First-principles data

Within vdW-DF-cx, Bi2SO5 (space group P1) is found to have an atomic volume of 13.7 Å³ per atom.

NaTlIn2Cl4 (space group P2/m) was studied in r²SCAN, where its atomic volume equals 30.1 Å³ per atom.

VCo4Ga3 (space group Cmmm) (33% unlike-species pairs, Cmmm ordering) was studied in PBEsol+DMFT, where its long-time d-shell moment in the paramagnet (maximum over sites) equals 0.346 Bohr magnetons, its maximum equal-time d-shell moment equals 1.799 Bohr magnetons and its mass enhancement factor equals 1.641.

Within PET-OMAD-S (machine-learned potential), In2Sb5 (space group R-3m) is found to have a B0 of 51 GPa.

Lu2IrCo (space group P4/mmm) was studied in BLYP, where its computed energy band gap equals 0.00 eV.

Within rVV10, C4H5N2O3P (space group P21/c) (P = 4 GPa) (remark: doubtful) is found to have a hole eff. mass (directional harmonic avg.) of 2.469 mₑ.

W2MoSe6 (space group P-6m2) (-0.75% biaxial strain in the (0001) plane) was studied in sX-LDA, where its computed energy band gap equals 1.32 eV.

HfZr2S6 (space group P-31m) (lattice parameters set to HfTi2S6 values) was studied in HSE06+D3(BJ), where its computed energy band gap equals 1.09 eV.

Cr2NiGe (space group P4/mmm) was studied in PBEsol+SOC, where its DOS within ~0.2 eV of EF equals 0.860 states/eV per atom.

Within HSE, NbAu (space group P4/mmm) is found to have a DOS within ~0.2 eV of EF of 0.499 states/eV per atom and a Fermi velocity averaged over the Fermi surface of 8.369 10⁵ m/s.

B1 ZnO (uniaxially strained by -1% along [111]) was studied in PET-MAD-S 1.6 (machine-learned potential), where its elastic strain energy equals 0.731 meV/atom and its uniaxial stress (tension positive) equals -2.411 GPa.

RbKSc2Sb2O (space group I4mm) was studied in r²SCAN, where its mass per unit volume equals 4.110 g/cm3, its average nearest-neighbor distance ⟨dNN⟩ equals 2.783 Å, its unit-cell parameter a equals 4.521 Å, its lattice parameter c equals 18.74 Å and its average of the 4 shortest interatomic distances from the Sb site equals 3.009 Å.

Within HSE, MoPt3Si5 (space group P3m1) is found to have a computed energy band gap of 0.00 eV.

LiAgPb2S3 (space group Cm) was studied in WC, where its hole eff. mass (directional harmonic avg.) equals 0.574 mₑ.

Within r2SCAN+D3(BJ), Sn2SSe3 (space group C2/m) (C2/m order with 39% unlike pairs) is found to have an atomic volume of 32.1 Å³ per atom.

Within r2SCAN+D4, SrCu2SiTe4 (space group I222) is found to have an atomic volume of 28.9 Å³ per atom.

KS (space group P63/mmc) (started as wurtzite) was studied in optB88-vdW, where its DOS within ~0.2 eV of EF equals 3.343 states/eV per atom, its Fermi velocity averaged over the Fermi surface equals 0.703 10⁵ m/s and its energy difference ΔE with respect to the P-62m phase equals 701.0 meV/atom.

Within MACE-MPA-0 (machine-learned potential), LaCr2Si2 (space group I4/mmm) (uniaxial strain ∥ [110]: +1.6%, transverse dimensions constant) is found to have an elastic strain energy of 2.074 meV/atom and a uniaxial stress (tension positive) of 2.295 GPa.

Within MS-B86bl, Sc3GaAl4N8 (space group Cm) is found to have a computed energy band gap of 3.40 eV.

Fe6AlSnC2 (space group P4/mmm) (67% unlike-species pairs, P4/mmm ordering) was studied in GGA-PBEsol, where its atomic volume equals 10.4 Å³ per atom.

Within rVV10, BiAs7S12 (space group Pm) (-0.8% (010) biaxial strain) is found to have an elastic strain energy of 0.434 meV/atom and a ⟨σ∥⟩ (tension positive) of -0.381 GPa.

Within HSE, RbAu2PSe4 (space group I222) (+2.25% biaxial strain in the (001) plane) is found to have a computed energy band gap of 2.19 eV.

Cu4In2Al2S6TeSe (space group P1) (P = 1.5 GPa) was studied in HSE, where its unit-cell parameter a equals 6.710 Å, its lattice parameter b equals 6.771 Å, its lattice parameter c equals 7.806 Å, its mass per unit volume equals 4.638 g/cm3, its average nearest-neighbor distance ⟨dNN⟩ equals 2.327 Å and its minimum first-shell distance around S equals 2.255 Å.

InAl2 (space group P-3m1) (under biaxial strain of -3% in the (0001) plane, other dimensions fixed) was studied in rSCAN, where its DOS within ~0.2 eV of EF equals 0.392 states/eV per atom and its Fermi velocity averaged over the Fermi surface equals 13.29 10⁵ m/s.